We ran r2SCAN+rVV10 on substitutional Pt on the Fe site (PtFe) (12-fold site) in ε-Fe5Al8 (on 1 of 10 sublattice sites) (remark: doubtful: it includes the strain energy of another functional's geometry) and found that its substitution energy is -1.08 eV. We ran TM on substitutional Bi on the Ti site (BiTi) in Cr2 Ni1 O6 Ti1 (R3) (on 1 of 4 sublattice sites) (remark: doubtful: it includes the strain energy of another functional's geometry) and found that its substitution energy is 6.62 eV. When substitutional Co on the Pt site (CoPt) in Nb2 Pt1 Si2 (C2/m) (on 1 of 6 sublattice sites) is calculated with SevenNet-0 (machine-learned potential), the substitution energy is 0.04 eV. We ran GGA-PBEsol on In substituting for Si in Zr2Si2TeSe (P4mm) (1 in 8) (remark: doubtful: it relaxed to a cell whose proportions differ from the given one's by over 8%) and found that its substitution energy is 1.46 eV. When Ir substituting for Sb in SnSb2Te4 (R-3m) (1 in 8) is calculated with rMS-RPBEl (remark: doubtful: it includes the strain energy of another functional's geometry), the substitution energy is 0.56 eV. We ran HSE06+D3(BJ) on substitutional Sb on the Te site (SbTe) (4-fold site) in Br2 Ta1 Te2 (C2/m) (on 1 of 16 sublattice sites) (remark: doubtful: it includes the strain energy of another functional's geometry) and found that its substitution energy is 0.91 eV. We ran vdW-DF-C09 on substitutional Ba on the Sr site (BaSr) in Al3 Ga1 Pt4 Sr2 (C222) (on 1 of 6 sublattice sites) (remark: doubtful: it includes the strain energy of another functional's geometry) and found that its substitution energy is 0.40 eV. When substitutional Cd on the Cu site (CdCu) in Au3 Cu1 (Pm-3m) (on 1 of 8 sublattice sites) is calculated with GGA-PBEsol, the substitution energy is -0.37 eV.